Sc2CoAg (P4/mmm)
functional: DFT-LDA
remark: doubtful
net magnetic moment: 0.06 μB/atom

LaGa2Al2 (I4/mmm)
functional: r2SCAN meta-GGA
resistivity from phonons at 300 K (in the basal plane): 24.55 μΩ cm
resistivity from phonons at 300 K (along c): 15.90 μΩ cm
electron-phonon coupling constant λ: 0.501
electrons' mean free path at 300 K: 6.711 nm

YPdAu4 intermetallic (F-43m)
functional: GGA-PBEsol
lowest optical phonon at the zone centre (negative if imaginary): 22.67 cm⁻¹
electron-phonon coupling constant λ: 0.856
electrons' mean free path at 300 K: 4.188 nm

RbTlSb2S4 (C2)
functional: HSE06 hybrid DFT
remark: doubtful: it relaxed to a cell whose proportions differ from the given one's by over 8%
volume: 32.2 Å³/atom

ordered BaSr0.5Ca0.5BiBr (R3m)
functional: PET-MAD-S 1.6 (machine-learned potential)
transverse speed of sound in a polycrystal: 1.597 km/s
elastic Debye temperature: 153.7 K

CdPb2S2Se (Cm), +3% biaxial strain in the (001) plane
functional: LC-ωPBE+SOC
calculated smallest direct gap: 4.890 eV

TaPd2 (Cmcm), +1.6% biaxial strain in the (001) plane, other dimensions held
functional: r2SCAN meta-GGA
remark: doubtful
energy relative to the unstrained cell: 12.86 meV/atom
mean in-plane stress, positive in tension: 7.746 GPa

V2MoN3 (vanadium molybdenum nitride) (R32)
functional: HSE06 hybrid DFT
remark: without LO-TO splitting
highest zone-center phonon frequency: 672 cm-1